MgCdZn₄Te₆ (P3m1) by r²SCAN (remark: without LO-TO splitting) -> ω_max(Γ) 285 1/cm
ordered MgIn₁.₅Al₀.₅O₄ (R3̄m) by GGA-PBEsol (remark: without LO-TO splitting) -> ω_max(Γ) 620 1/cm